According to r²SCAN+U, BaNi(SO4)2 [C2/m] has an isochoric specific heat at 298 K of 0.509 J/(g K).